Calculated properties

Task: estimate the LDA result for InRhY (P6̄2m) (remark: doubtful: it includes the strain energy of another functional's geometry).
Answer: energy of formation -0.8 eV per atom

Q: What does optB86b-vdW give for a neutral Ag vacancy (VAg) (5-fold site) in Ag₄Sr (I4/mmm) (silver-rich, 25 atoms/cell) (remark: doubtful: it includes the strain energy of another functional's geometry)?
A: The defect formation energy is 0.6 eV.

Task: estimate the r2SCAN+rVV10 result for SSc₄Se₃Te₂ (Cm).
Answer: mean distance from Se to its 3 nearest neighbours 2.677 Å and mean distance from S to its 3 nearest neighbours 2.772 Å

Task: estimate the r2SCAN result for Au at the Pd position (AuPd) (next to 8 Pd and 4 Sn) in AgPd₂Sn (P4/mmm) (substitution level 1/16).
Answer: lattice constant a 3.998 Å, lattice constant c 8.505 Å, mean distance from the doped site to its 12 nearest neighbours 2.868 Å and change in volume per atom 0.646 %

Task: estimate the r2SCAN result for a neutral Si vacancy (VSi) in Mo₂Si (I4/mcm) (24 atoms per supercell).
Answer: density of states within about 0.4 eV of the Fermi level 0.704 states/eV per atom

Task: estimate the PBEsol result for Ag₂CaGeS₄ (I222).
Answer: lowest optical phonon at the zone centre (negative if imaginary) 46.57 cm⁻¹

Q: What does HSE06+D3(BJ) give for an isolated sheet of Mo₂S₆Ti (Cm) (number of layers: 2)?
A: The theoretical band gap is 0.5 eV.

Task: estimate the PET-OMat-S (machine-learned potential) result for CuNi₂Ru₂ (I4/mmm).
Answer: energy of formation 0.1 eV per atom